First-principles data

According to transition-state theory on optB88-vdW//r2SCAN+rVV10, the reaction N-H* + HfCp(NMe2)3 → N-Hf(C5H5)(NMe2)2* + HNMe2 (HfCp(NMe2)3 = (cyclopentadienyl)tris(dimethylamido)hafnium) at a full inhibitor layer of 2,2,6,6-tetramethyl-3,5-heptanedione (enol) (bound by Hthd + NH2* → C11H19O2* + NH3; 1.7 per nm²), less one molecule per cell, on amorphous Si3N4 film surface with NH2 and NH site densities of 4.3 and 4.3 nm⁻², respectively (1.16 nm² cell, gas at 10 Pa) (remark: not checked against measurements; its edge-sharing tetrahedra may be unusually reactive; one patch of a glass that a learned potential made; the reference layer relaxed to a lower form; the slab has a lower form; with estimated vibrations) has a log10 of the net rate per site in s⁻¹, ignoring competing reactions (150 °C) of -2.8, a log10 of the net rate per site in s⁻¹, ignoring competing reactions (250 °C) of -3.2 and a log10 of the net rate per site in s⁻¹, ignoring competing reactions (350 °C) of -3.4. At the transition-state theory on rev-vdW-DF2//r2SCAN+rVV10 level, the reaction O-H* + SiMe2Cl2 → O-SiMe2Cl* + HCl (SiMe2Cl2 = dichlorodimethylsilane) on amorphous SiO2 film surface with an areal OH density of 4.1/nm² (1.45 nm² cell, gas at 10 Pa) (remark: this method missed its lab check on sticking probabilities; one patch of a glass that a learned potential made; the adsorbed and transition states count from slightly different forms of the surface; the reference surface relaxed to a lower form; the slab has a lower form) shows a log10 of the net rate per site in s⁻¹, ignoring competing reactions (150 °C) of -5.3, a log10 of the net rate per site in s⁻¹, ignoring competing reactions (250 °C) of -4.5, a log10 of the net rate per site in s⁻¹, ignoring competing reactions (350 °C) of -3.9 and a log10 of the net rate per site in s⁻¹, ignoring competing reactions (450 °C) of -3.5. According to transition-state theory on optB88-vdW//r2SCAN+rVV10, the reaction OH* + BuCCH → C6H9* + H2O (BuCCH = 1-hexyne) on amorphous Al2O3 film surface with an areal OH density of 7.2/nm² (1.11 nm² cell, gas at 10 Pa) (remark: r2SCAN+rVV10 missed its lab check on sticking probabilities; includes a surface proton's move; one patch of a glass that a learned potential made; the slab has a lower form) has a log10 of the net rate per site in s⁻¹, ignoring competing reactions (150 °C) of -13.2, a log10 of the net rate per site in s⁻¹, ignoring competing reactions (250 °C) of -10.3, a log10 of the net rate per site in s⁻¹, ignoring competing reactions (350 °C) of -8.3 and a log10 of the net rate per site in s⁻¹, ignoring competing reactions (450 °C) of -6.9. According to transition-state theory on r2SCAN+rVV10, the reaction O-H* + MoOCl4 → O-MoOCl3* + HCl on amorphous TiO2 film surface with an areal OH density of 4.1/nm² (1.46 nm² cell, gas at 10 Pa) (remark: this method missed its lab check on sticking probabilities; a lower path may exist; one patch of a glass that a learned potential made; with estimated vibrations) has a log10 of the net rate per site in s⁻¹, ignoring competing reactions (150 °C) of 4.2, a log10 of the net rate per site in s⁻¹, ignoring competing reactions (250 °C) of 4.1, a log10 of the net rate per site in s⁻¹, ignoring competing reactions (350 °C) of 4.0 and a log10 of the net rate per site in s⁻¹, ignoring competing reactions (450 °C) of 3.6. At the transition-state theory on rev-vdW-DF2//r2SCAN+rVV10 level, the reaction [C4H7O]* + MoOCl4 → Cl* + [C4H7O]MoOCl3* at a full inhibitor layer of butanal (bound by butanal → C4H7O* + ½ H2; 5.9 per nm²) on Mo (110), bare (1.54 nm² cell, gas at 10 Pa) (remark: not checked against measurements; each molecule is taken to wait as the bound ion; no saddle was found; the adsorbed precursor is ionized, so this holds only at about one per cell; the product can fall back, so it assumes a further step that takes 1 s; the products lie above the transition state; with estimated vibrations) shows a log10 of the net rate per site in s⁻¹, ignoring competing reactions (250 °C) of -21.6, a log10 of the net rate per site in s⁻¹, ignoring competing reactions (400 °C) of -18.1 and a log10 of the net rate per site in s⁻¹, ignoring competing reactions (550 °C) of -17.3. According to transition-state theory on r2SCAN+rVV10, the reaction AcOH → OAc* + H* (by O-H scission; AcOH = acetic acid) on Ru (0001), bare (1.01 nm² cell, gas at 10 Pa) (remark: this method missed its lab check on sticking probabilities; assumes that the H is carried off; with estimated vibrations) has a log10 of the net rate per site in s⁻¹, ignoring competing reactions (150 °C) of 4.5, a log10 of the net rate per site in s⁻¹, ignoring competing reactions (250 °C) of 4.5, a log10 of the net rate per site in s⁻¹, ignoring competing reactions (350 °C) of 4.4 and a log10 of the net rate per site in s⁻¹, ignoring competing reactions (450 °C) of 4.4. According to transition-state theory on r2SCAN+rVV10, the reaction Mo(PhEt)2 → Mo(PhEt)* + PhEt* (Mo(PhEt)2 = bis(ethylbenzene)molybdenum) at a full inhibitor layer of 3-hexyne (bound by hexyne → C6H9* + ½ H2; 2.8 per nm²), less one molecule per cell, on pristine (100) surface of TiN (1.78 nm² cell, gas at 10 Pa) (remark: not checked against measurements; a by-product's leaving isn't counted; a structure isn't fully relaxed; from a constrained structure, not a true saddle; other bonds change too; the inhibitors move aside, over an unknown barrier; with estimated vibrations) has a log10 of the net rate per site in s⁻¹, ignoring competing reactions (150 °C) of -10.1, a log10 of the net rate per site in s⁻¹, ignoring competing reactions (250 °C) of -8.6 and a log10 of the net rate per site in s⁻¹, ignoring competing reactions (350 °C) of -7.7. At the transition-state theory on rev-vdW-DF2//r2SCAN+rVV10 level, the reaction HfCp(NMe2)3 → C11H22HfN3* + H* (by C-H scission; HfCp(NMe2)3 = (cyclopentadienyl)tris(dimethylamido)hafnium) at a full inhibitor layer of ethanethiol (bound by EtSH → C2H5S* + ½ H2; 6.1 per nm²), less one molecule per cell, on W (110), bare (1.48 nm² cell, gas at 10 Pa) (remark: not checked against measurements; a product has no bond to the surface, and might desorb; assumes that the H is carried off; with estimated vibrations) shows a log10 of the net rate per site in s⁻¹, ignoring competing reactions (150 °C) of -12.3, a log10 of the net rate per site in s⁻¹, ignoring competing reactions (250 °C) of -11.3 and a log10 of the net rate per site in s⁻¹, ignoring competing reactions (350 °C) of -10.6. At the transition-state theory on ωB97M-V//r2SCAN+rVV10 level, the reaction NH2* + aniline → NHPh* + NH3 on Si(100)-(2×1), with one NH2 and one H on each dimer, and every NH2 on the same side of the row (1.18 nm² cell, gas at 10 Pa) (remark: r2SCAN+rVV10 missed its lab check on sticking probabilities; with estimated vibrations) shows a log10 of the net rate per site in s⁻¹, ignoring competing reactions (150 °C) of -12.5, a log10 of the net rate per site in s⁻¹, ignoring competing reactions (250 °C) of -10.4, a log10 of the net rate per site in s⁻¹, ignoring competing reactions (350 °C) of -8.9 and a log10 of the net rate per site in s⁻¹, ignoring competing reactions (450 °C) of -7.9.